* Nb2SnS3Se3 [P3m1]: HSE06+D3(BJ) theoretical band gap 0.0 eV
* ZnPdCu2 [#123]: WC theoretical band gap 0.0 eV
* AgGaS2 [#12]: rVV10 theoretical band gap 0.8 eV [measured: AgGaS2 (chalcopyrite, I-42d): band gap = 2.69 eV (300 K, direct)]
* Co2CuSi2 [#127]: HSE06 hybrid DFT theoretical band gap 0.0 eV
* ScC3O6H3 [#160], at the lattice parameters of YC3O6H3: vdW-DF-cx theoretical band gap 3.3 eV
* BeAg2SiSe4 [I-4]: HSE06 hybrid DFT theoretical band gap 2.4 eV
* ordered CaSe0.25Te0.75 [#65]: mBJ theoretical band gap 2.1 eV
* FrCs2I3Br6 [#12], at the lattice parameters of FrCs2I3Cl6: HSE06 hybrid DFT theoretical band gap 2.7 eV